Relaxed structures from a DFT study of these cases:
- a bilayer of α-In2Se3-type In2S3 (fourfold side down) on α-In2Se3-type In2S3 (fourfold side up) in AcBbA BcCaB stacking; at -4% biaxial strain, sites lettered from the bottom, anions in capitals
- a bilayer of α-In2Se3-type In2S3 (fourfold side down) on α-In2Se3-type In2S3 (fourfold side up) midway between AcBbA BcCaB and AcBbA CaAbC stacking; at -4% biaxial strain, sites lettered from the bottom, anions in capitals
- a bilayer of α-In2Se3-type In2S3 (fourfold side down) on α-In2Se3-type In2S3 (fourfold side up) in AcBbA AbBcA stacking; at -4% biaxial strain, sites lettered from the bottom, anions in capitals
- a bilayer of α-In2Se3-type In2S3 (fourfold side down) on α-In2Se3-type In2S3 (fourfold side up) sliding from AcBbA BcCaB to AcBbA CaAbC stacking; at -4% biaxial strain, sites lettered from the bottom, anions in capitals
- a bilayer of α-In2Se3-type In2S3 (fourfold side down) on α-In2Se3-type In2S3 (fourfold side up) with its upper layer shifted 5/12 of the cell's long diagonal from AcBbA AbBcA stacking; at -4% biaxial strain, sites lettered from the bottom, anions in capitals

They can include metastable forms, forms that only their symmetry keeps from distorting, and reference structures, such as a clean host or a free molecule. Many lattices were held, and may come from another functional.

A free-standing sheet (4 In and 6 S atoms), relaxed in r2SCAN+rVV10:
10
Lattice="3.2155 -1.8565 0 3.2155 1.8565 0 0 0 31" pbc="T T F"
S 0 0 7.059
In 4.287 0 8.34
S 2.144 0 10.013
In 2.144 0 12.39
S 0 0 13.631
S 0 0 17.369
In 2.144 0 18.61
S 2.144 0 20.987
In 4.287 0 22.66
S 0 0 23.941

A free-standing sheet (4 In and 6 S atoms), relaxed in r2SCAN+rVV10 with the layers' lateral shift held:
10
Lattice="3.2155 -1.8565 0 3.2155 1.8565 0 0 0 31" pbc="T T F"
S 0.908 0 7.656
In 5.21 0 8.926
S 2.807 0 10.743
In 0.893 0 12.553
S 5.188 0 13.826
S 1.019 0 16.919
In 3.161 0 18.154
S 3.241 0 20.533
In 5.401 0 22.202
S 1.112 0 23.488

A free-standing sheet (4 In and 6 S atoms), relaxed in r2SCAN+rVV10:
10
Lattice="3.2155 -1.8565 0 3.2155 1.8565 0 0 0 31" pbc="T T F"
S 0 0 7.386
In 4.287 0 8.666
S 2.144 0 10.34
In 2.144 0 12.716
S 0 0 13.956
S 2.144 0 17.044
In 4.287 0 18.284
S 4.287 0 20.66
In 0 0 22.333
S 2.144 0 23.614

A free-standing sheet (4 In and 6 S atoms), relaxed in r2SCAN+rVV10 with the layers' lateral shift held:
10
Lattice="3.2155 -1.8565 0 3.2155 1.8565 0 0 0 31" pbc="T T F"
S 6.367 0 7.376
In 4.221 0 8.657
S 2.1 0 10.331
In 2.233 0 12.704
S 0.084 0 13.944
S 2.54 0 17.059
In 4.677 0 18.299
S 4.896 0 20.666
In 0.645 0 22.342
S 2.784 0 23.623

A free-standing sheet (4 In and 6 S atoms), relaxed in r2SCAN+rVV10 with the layers' lateral shift held:
10
Lattice="3.2155 -1.8565 0 3.2155 1.8565 0 0 0 31" pbc="T T F"
S 6.427 0 7.329
In 4.283 0 8.61
S 2.14 0 10.283
In 2.151 0 12.66
S 0.005 0 13.9
S 3.22 0 17.1
In 5.366 0 18.34
S 5.355 0 20.717
In 1.068 0 22.39
S 3.212 0 23.671

A free-standing sheet (2 In and 3 S atoms), relaxed in r2SCAN+rVV10:
5
Lattice="3.193 -1.8565 0 3.193 1.8565 0 0 0 21" pbc="T T F"
S 0.001 0 7.206
In 2.137 0 8.454
S 2.122 0 10.83
In 4.252 0 12.507
S 0.001 0 13.794

A free-standing sheet (2 In and 3 S atoms), relaxed in r2SCAN+rVV10:
5
Lattice="3.238 -1.8565 0 3.238 1.8565 0 0 0 21" pbc="T T F"
S 6.453 0 7.223
In 2.128 0 8.456
S 2.176 0 10.832
In 4.339 0 12.503
S 0.015 0 13.777

A free-standing sheet (4 In and 6 S atoms), relaxed in rev-vdW-DF2:
10
Lattice="3.2345 -1.8674 0 3.2345 1.8674 0 0 0 31" pbc="T T F"
S 0 0 7.039
In 4.313 0 8.337
S 2.156 0 10.008
In 2.156 0 12.407
S 0 0 13.668
S 0 0 17.332
In 2.156 0 18.593
S 2.156 0 20.992
In 4.313 0 22.663
S 0 0 23.961

A free-standing sheet (4 In and 6 S atoms), relaxed in rev-vdW-DF2 with the layers' lateral shift held:
10
Lattice="3.2345 -1.8674 0 3.2345 1.8674 0 0 0 31" pbc="T T F"
S 0.917 0 7.648
In 5.246 0 8.936
S 2.811 0 10.762
In 0.899 0 12.578
S 5.221 0 13.871
S 1.025 0 16.871
In 3.179 0 18.122
S 3.261 0 20.525
In 5.433 0 22.19
S 1.119 0 23.496

A free-standing sheet (4 In and 6 S atoms), relaxed in rev-vdW-DF2:
10
Lattice="3.2345 -1.8674 0 3.2345 1.8674 0 0 0 31" pbc="T T F"
S 0 0 7.364
In 4.313 0 8.662
S 2.156 0 10.334
In 2.156 0 12.732
S 0 0 13.992
S 2.156 0 17.009
In 4.313 0 18.267
S 4.313 0 20.666
In 0 0 22.338
S 2.156 0 23.636

A free-standing sheet (4 In and 6 S atoms), relaxed in rev-vdW-DF2 with the layers' lateral shift held:
10
Lattice="3.2345 -1.8674 0 3.2345 1.8674 0 0 0 31" pbc="T T F"
S 6.405 0 7.349
In 4.247 0 8.647
S 2.114 0 10.319
In 2.245 0 12.715
S 0.084 0 13.974
S 2.573 0 17.028
In 4.725 0 18.287
S 4.914 0 20.679
In 0.635 0 22.353
S 2.787 0 23.65

A free-standing sheet (4 In and 6 S atoms), relaxed in rev-vdW-DF2 with the layers' lateral shift held:
10
Lattice="3.2345 -1.8674 0 3.2345 1.8674 0 0 0 31" pbc="T T F"
S 6.45 0 7.314
In 4.293 0 8.611
S 2.142 0 10.282
In 2.185 0 12.681
S 0.025 0 13.939
S 3.259 0 17.061
In 5.419 0 18.319
S 5.376 0 20.718
In 1.059 0 22.389
S 3.216 0 23.686

A free-standing sheet (2 In and 3 S atoms), relaxed in rev-vdW-DF2:
5
Lattice="3.2119 -1.8674 0 3.2119 1.8674 0 0 0 21" pbc="T T F"
S 0.014 0 7.179
In 2.163 0 8.444
S 2.127 0 10.842
In 4.269 0 12.517
S 6.416 0 13.821

A free-standing sheet (2 In and 3 S atoms), relaxed in rev-vdW-DF2:
5
Lattice="3.2572 -1.8674 0 3.2572 1.8674 0 0 0 21" pbc="T T F"
S 6.49 0 7.196
In 2.139 0 8.446
S 2.19 0 10.845
In 4.365 0 12.513
S 0.016 0 13.804

A free-standing sheet (4 In and 6 S atoms), relaxed in optB86b-vdW:
10
Lattice="3.2276 -1.8635 0 3.2276 1.8635 0 0 0 31" pbc="T T F"
S 0 0 7.041
In 4.303 0 8.342
S 2.152 0 10.014
In 2.152 0 12.41
S 0 0 13.674
S 0 0 17.326
In 2.152 0 18.59
S 2.152 0 20.986
In 4.303 0 22.658
S 0 0 23.959

A free-standing sheet (4 In and 6 S atoms), relaxed in optB86b-vdW with the layers' lateral shift held:
10
Lattice="3.2276 -1.8635 0 3.2276 1.8635 0 0 0 31" pbc="T T F"
S 0.911 0 7.646
In 5.229 0 8.937
S 2.823 0 10.76
In 0.894 0 12.57
S 5.205 0 13.867
S 1.013 0 16.872
In 3.162 0 18.127
S 3.26 0 20.527
In 5.429 0 22.192
S 1.123 0 23.501

A free-standing sheet (4 In and 6 S atoms), relaxed in optB86b-vdW:
10
Lattice="3.2276 -1.8635 0 3.2276 1.8635 0 0 0 31" pbc="T T F"
S 0 0 7.362
In 4.303 0 8.663
S 2.152 0 10.335
In 2.152 0 12.732
S 0 0 13.994
S 2.152 0 17.007
In 4.303 0 18.268
S 4.303 0 20.665
In 0 0 22.337
S 2.152 0 23.637

A free-standing sheet (4 In and 6 S atoms), relaxed in optB86b-vdW with the layers' lateral shift held:
10
Lattice="3.2276 -1.8635 0 3.2276 1.8635 0 0 0 31" pbc="T T F"
S 0.91 0 7.745
In 5.231 0 9.037
S 2.787 0 10.858
In 0.91 0 12.687
S 5.226 0 13.977
S 1.417 0 17.029
In 3.568 0 18.32
S 5.5 0 20.135
In 1.489 0 21.961
S 3.625 0 23.252

A free-standing sheet (4 In and 6 S atoms), relaxed in optB86b-vdW with the layers' lateral shift held:
10
Lattice="3.2276 -1.8635 0 3.2276 1.8635 0 0 0 31" pbc="T T F"
S 6.437 0 7.307
In 4.285 0 8.608
S 2.137 0 10.28
In 2.179 0 12.676
S 0.024 0 13.938
S 3.252 0 17.062
In 5.407 0 18.324
S 5.365 0 20.72
In 1.057 0 22.392
S 3.21 0 23.693

A free-standing sheet (2 In and 3 S atoms), relaxed in optB86b-vdW:
5
Lattice="3.205 -1.8635 0 3.205 1.8635 0 0 0 21" pbc="T T F"
S 0.013 0 7.176
In 2.158 0 8.446
S 2.122 0 10.841
In 4.26 0 12.517
S 6.403 0 13.824

A free-standing sheet (2 In and 3 S atoms), relaxed in optB86b-vdW:
5
Lattice="3.2502 -1.8635 0 3.2502 1.8635 0 0 0 21" pbc="T T F"
S 6.474 0 7.194
In 2.132 0 8.448
S 2.186 0 10.844
In 4.358 0 12.512
S 0.018 0 13.806

A free-standing sheet (4 In and 6 S atoms), relaxed in LDA:
10
Lattice="3.1796 -1.8357 0 3.1796 1.8357 0 0 0 31" pbc="T T F"
S 0 0 7.156
In 4.239 0 8.442
S 2.12 0 10.08
In 2.12 0 12.446
S 0 0 13.693
S 0 0 17.307
In 2.12 0 18.554
S 2.12 0 20.92
In 4.239 0 22.558
S 0 0 23.844

A free-standing sheet (4 In and 6 S atoms), relaxed in LDA with the layers' lateral shift held:
10
Lattice="3.1796 -1.8357 0 3.1796 1.8357 0 0 0 31" pbc="T T F"
S 0.883 0 7.818
In 5.13 0 9.092
S 2.839 0 10.878
In 0.871 0 12.642
S 5.116 0 13.931
S 1.022 0 16.803
In 3.141 0 18.039
S 3.198 0 20.414
In 5.329 0 22.042
S 1.088 0 23.341

A free-standing sheet (4 In and 6 S atoms), relaxed in LDA:
10
Lattice="3.1796 -1.8357 0 3.1796 1.8357 0 0 0 31" pbc="T T F"
S 0 0 7.517
In 4.239 0 8.802
S 2.12 0 10.442
In 2.12 0 12.807
S 0 0 14.055
S 2.12 0 16.945
In 4.239 0 18.192
S 4.239 0 20.558
In 0 0 22.197
S 2.12 0 23.483

A free-standing sheet (4 In and 6 S atoms), relaxed in LDA with the layers' lateral shift held:
10
Lattice="3.1796 -1.8357 0 3.1796 1.8357 0 0 0 31" pbc="T T F"
S 6.297 0 7.493
In 4.175 0 8.778
S 2.076 0 10.418
In 2.207 0 12.78
S 0.082 0 14.028
S 2.589 0 16.971
In 4.708 0 18.219
S 4.8 0 20.583
In 0.577 0 22.222
S 2.695 0 23.508

A free-standing sheet (4 In and 6 S atoms), relaxed in LDA with the layers' lateral shift held:
10
Lattice="3.1796 -1.8357 0 3.1796 1.8357 0 0 0 31" pbc="T T F"
S 6.354 0 7.451
In 4.235 0 8.736
S 2.115 0 10.376
In 2.128 0 12.742
S 0.006 0 13.989
S 3.186 0 17.011
In 5.308 0 18.258
S 5.294 0 20.624
In 1.055 0 22.264
S 3.175 0 23.549

A free-standing sheet (2 In and 3 S atoms), relaxed in LDA:
5
Lattice="3.1574 -1.8357 0 3.1574 1.8357 0 0 0 21" pbc="T T F"
S 0.001 0 7.224
In 2.114 0 8.477
S 2.097 0 10.841
In 4.205 0 12.484
S 0.002 0 13.776

A free-standing sheet (2 In and 3 S atoms), relaxed in LDA:
5
Lattice="3.2019 -1.8357 0 3.2019 1.8357 0 0 0 21" pbc="T T F"
S 6.403 0 7.242
In 2.126 0 8.479
S 2.141 0 10.844
In 4.274 0 12.48
S 6.402 0 13.758

A free-standing sheet (4 In and 6 S atoms), relaxed in r2SCAN+rVV10 with the layers' lateral shift held:
10
Lattice="3.2155 -1.8565 0 3.2155 1.8565 0 0 0 31" pbc="T T F"
S 3.159 1.73 7.337
In 4.229 -0.131 8.617
S 2.101 -0.089 10.295
In 2.226 0.177 12.656
S 3.291 -1.687 13.897
S 3.291 0.295 17.103
In 5.441 0.287 18.344
S 5.317 0.553 20.705
In 4.229 -1.261 22.383
S 3.159 0.591 23.663
